{"formula": "monoclinic Nb4Se3S5", "sg": "Cm", "xc": "r2SCAN-L", "remark": "doubtful: it includes the strain energy of another functional's geometry", "mixing energy relative to NbSe2 and NbS2 in the P-3m1 structure [meV atom⁻¹]": -0.553}